Calculated properties

Ac$_{3}$MgIr (Cmcm) was studied in r²SCAN+rVV10, where its volume equals 37.0 Å³/atom.
Within DFT (r2SCAN), K2InGaS4 (C2/c) is found to have a volume of 26.7 Å³/atom.